First-principles data

With DFT (r2SCAN), we obtain for MgRu2O6 [#162] (at a temperature of 300 K) a median mean free path (MFP) of heat-conducting phonons of 18 nm, a median speed of heat-carrying phonons of 3.0 km s⁻¹ and a median lifetime of heat-carrying phonons of 5.7 ps.
With r2SCAN+rVV10, we obtain for ZnAl2Te2Se2 [#5] (at a temperature of 300 K) a median mean free path (MFP) of heat-conducting phonons of 95 nm, a median speed of heat-carrying phonons of 2.1 km s⁻¹ and a median lifetime of heat-carrying phonons of 41 ps.